The reaction O-H* + Ru(PhEt)(Et-chd) → O-Ru(PhEt)(Et-chd·H)* (Ru(PhEt)(Et-chd) = (1-ethyl-1,4-cyclohexadiene)(ethylbenzene)ruthenium) at a full inhibitor layer of butylphosphonic acid (bound by BuPO3H2 + OH* → PC4H10O3* + H2O; 3.4 per nm²), less one molecule per cell, on amorphous SiO2 surface with an OH density of 4.1 nm⁻² (in-plane cell area 1.45 nm²) was studied in r2SCAN+rVV10 (remark: a spectator ligand has slipped on or left its metal; an unconfirmed saddle; one patch of a glass that a learned potential made; the slab has a lower form), where its atoms-in-molecules (AIM) charge of the reacting O atom at the transition state equals -1.56 e, its atoms-in-molecules (AIM) charge of the reacting H atom at the transition state equals 0.07 e, its atoms-in-molecules (AIM) charge of the reacting Ru atom at the transition state equals 0.77 e and its atoms-in-molecules (AIM) charge of the reacting C atom at the transition state equals -0.09 e.